{"compound": "CuAsOSe", "space_group": "No. 4", "method": "DFT-r2SCAN", "electrons per atom (filled shells, O 2p)": 4.7, "band centre from the valence band top (filled shells, O 2p) [eV]": -5.14, "electrons per atom (filled shells, Se 4p)": 4.6, "band centre from the valence band top (filled shells, Se 4p) [eV]": -3.67}
{"compound": "La2RhPd4Sb3", "space_group": "No. 115", "method": "DFT-HSE06", "calculated band gap [eV]": 0.00}
{"compound": "In7Se10", "space_group": "No. 155", "method": "r²SCAN+rVV10", "calculated least direct gap [eV]": 1.51}
{"compound": "La3Pt4As2", "space_group": "C2/m", "method": "DFT-r2SCAN", "nearest neighbours (Pt–As) [Å]": 2.49, "nearest neighbours (La–Pt) [Å]": 3.18}